DFT results

r2SCAN+rVV10 shifted to the HSE06 gap gives CuLaTe2 (P2/m, no. 10) a refractive index at 589 nm (nearly perpendicular to the bc plane) of 3.88, a refractive index at 589 nm (at 9° from c) of 4.03 and a refractive index at 589 nm (along b) of 4.16.
r2SCAN+U+rVV10 shifted to the HSE06 gap gives CrGe2F6 (C2/c, no. 15) a refractive index at 589 nm (along b) of 1.68, a refractive index at 589 nm (at 14° from c) of 1.69 and a refractive index at 589 nm (at 32° from a) of 1.73.
r2SCAN+rVV10 shifted to the HSE06 gap gives HgCuSCl (Pmma, no. 51) a refractive index at 589 nm (along a) of 2.86, a refractive index at 589 nm (along b) of 2.40 and a refractive index at 589 nm (along c) of 2.55.
r2SCAN shifted to the HSE06 gap gives Pu4NpO10 (I4/m, no. 87) a refractive index at 589 nm (across c) of 2.85 and a refractive index at 589 nm (along c) of 2.81.